{"compound": "Os2Ca2O7", "space_group": "C2", "method": "r2SCAN", "mean Bader basin volume V_Bader of Ca [Å³]": 12.0, "mean Bader basin volume V_Bader of Os [Å³]": 10.7, "mean Bader basin volume V_Bader of O [Å³]": 12.8}
{"compound": "OsSe2", "space_group": "C2/m", "method": "r2SCAN + SOC", "magnitude of the valence-band spin splitting [meV]": 0.00, "spin-splitting parameter α of the valence band [eV Å]": 0.00, "conduction-band spin splitting [meV]": 0.00, "spin-splitting parameter α of the conduction band [eV Å]": 0.00}
{"compound": "GaCa2Br", "space_group": "P2_1/m", "method": "r2SCAN+rVV10", "intraband plasma frequency [eV]": 0.46, "square root of the mean-square Fermi velocity [×10⁵ m/s]": 1.41, "λ × ρ0 [×10⁻¹⁶ Ω m²]": 374, "minimum plasma energy ħω_p [eV]": 0.37, "maximum plasma frequency [eV]": 0.56, "product of bulk resistivity and mean free path (ρ0λ) along the optimal axis [×10⁻¹⁶ Ω m²]": 287}
{"compound": "Pd4NiSc5", "space_group": "P4/mmm", "method": "r2SCAN", "modulus of elasticity in shear [GPa]": 42.5, "E-modulus [GPa]": 114, "Poisson coefficient": 0.34, "crystal density [g/cm^3]": 6.76, "bulk modulus (K) [GPa]": 120, "elastic anisotropy index Aᵁ": 0.03}